Si adatom layer on the (111) face of rhodium, lateral cell area: 1.01 nm²
functional: optB88-vdW//rev-vdW-DF2
average formation energy per adsorbate at a coverage of 13.9 nm⁻², relative to gas-phase SiH4 and H2: -0.91 eV
average formation energy per adsorbate at a coverage of 15.9 nm⁻², relative to gas-phase SiH4 and H2: -0.74 eV

B adatom layer on the (111) face of iridium, lateral cell area: 1.03 nm²
functional: r2SCAN+rVV10//rev-vdW-DF2
remark: the surface itself rearranges
average formation energy per adsorbate at a coverage of 13.6 nm⁻², relative to gas-phase BH3 and H2: -1.30 eV
average formation energy per adsorbate at a coverage of 15.5 nm⁻², relative to gas-phase BH3 and H2: -1.29 eV
average formation energy per adsorbate at a coverage of 17.4 nm⁻², relative to gas-phase BH3 and H2: -1.28 eV
average formation energy per adsorbate at a coverage of 21.3 nm⁻², relative to gas-phase BH3 and H2: -1.22 eV